Q: What does r2SCAN give for orthorhombic barium strontium tin oxide Ba₂SrSn₃O₉ (Cmmm)?
A: The calculated bandgap is 1.8 eV.

Q: What does B3LYP give for trigonal zirconium sulfide ZrS₂ (P-3m1) (-1.5% biaxial (0001) strain at constant perpendicular cell length)?
A: The calculated bandgap is 1.6 eV.
Experimentally, ZrS2 (P-3m1) has a band gap of 1.68 eV (n-type).

Task: estimate the PBEsol result for monoclinic lithium niobium oxide LiNbO₃ (C2/m) (+1% (001) biaxial strain).
Answer: calculated bandgap 3.6 eV
In experiments on unstrained LiNbO3 (trigonal, R3c), the band gap is 4.0 eV.

Task: estimate the PBE+D3(BJ) result for Sn4GeS5Se5 (P3m1) (-3% biaxial strain in the (0001) plane).
Answer: calculated bandgap 0.0 eV

Task: estimate the LDA result for tetragonal ordered Ba₀.₅Sr₀.₅WO₃ (P4/mmm) (lattice parameters set to BaSrV₂O₆ values).
Answer: calculated bandgap 0.0 eV

Q: What does HSE06 give for rhombohedral strontium scandium hafnium oxide SrSc₂HfO₆ (R32)?
A: The calculated bandgap is 4.5 eV.

Q: What does PBE give for cubic GaAs (strained +4.5% in shear between [110] and [001])?
A: The calculated bandgap is 0.3 eV.
Experimentally, unstrained GaAs (sphalerite, F-43m) has a band gap of 1.43 eV (at Γ).

Q: What does HSE06@PBE give for a nanosheet of ordered GaTe₀.₂₅S₀.₂₅Se₀.₅?
A: The calculated bandgap is 2.2 eV.